[PET-MAD-S 1.6 (machine-learned potential)] Si7Ge in P-43m, +2.4% biaxial strain in the (001) plane: energy difference ΔE with respect to the unstrained lattice = 10.47 meV per atom, half-trace of the in-plane stress tensor (compression negative) = 3.307 GPa
[PET-MAD-S 1.6 (machine-learned potential)] trigonal GaAlNAs in #156, +1.6% biaxial strain parallel to (0001), zero out-of-plane strain: energy difference ΔE with respect to the unstrained lattice = 5.623 meV per atom, half-trace of the in-plane stress tensor (compression negative) = 3.378 GPa